Computed values

interstitial O near the interface of HfO2/SiO2 on Si(001), 2.0 Å into the amorphous SiO2 from interface 2, the first interface of SiO2 with HfO2, bonded to 1 Hf + 1 Si at charge -2 by r2SCAN (remark: one site in one model; shallow levels aren't counted) → stable charge across the gap of Si -2 e
interstitial H near the interface of SiO2 on Si(110), 3.0 Å into the amorphous SiO2 from interface 2, bonded to 1 O at charge +1, bonded to 1 Si at charge -1 by HISS (remark: one site in one model; shallow levels aren't counted) → stable charge across the gap of Si 1 e
N_Si + H near the Si3N4/Si(001) interface, 2.1 Å into the Si from interface 1 by TASK (remark: one site in one model; shallow levels aren't counted; includes a wider rearrangement of the stack) → stable charge across the gap of Si 0.00 e
O interstitial near the Si(001) interface with Si2N2O, 0.3 Å into the Si from interface 2, bonded to 2 Si at charge 0, bonded to 2 Si at charge -2 by TASK (remark: one site in one model; shallow levels aren't counted) → stable charge across the gap of Si 0.00 e
O vacancy with added H and F near the interface of Si4O5N2 on Si(001), 0.3 Å into the amorphous Si4O5N2 from interface 1 by r2SCAN (remark: one site in one model; shallow levels aren't counted; its depth differs with its charge) → stable charge across the gap of Si 0.00 e
interstitial O near the interfaces of the ZrO2/SiO2 stack on Si(001), 0.2 Å into the amorphous SiO2 from interface 3, the second interface of SiO2 with ZrO2, bonded to 1 O + 2 Zr at charge 0, bonded to 2 Zr at charge -2 by r2SCAN (remark: one site in one model; shallow levels aren't counted; the defect moves or rebonds away from this site; its depth differs with its charge) → stable charge across the gap of Si -2 e
Si on Hf's site near the interface of HfO2 on Si(001), 3.5 Å into the amorphous HfO2 from interface 1, the upper (001) face of Si against HfO2, at a site bonded to 8 O by TASK (remark: one site in one model; shallow levels aren't counted) → stable charge across the gap of Si 0.00 e
O vacancy near the interface in Hf0.5Zr0.5O2/SiO2/Si(001), 0.6 Å into the amorphous SiO2 from interface 2, the first interface of SiO2 with Hf0.5Zr0.5O2, at a site bonded to 2 Si by TASK (remark: one site in one model; shallow levels aren't counted) → stable charge across the gap of Si 0.00 e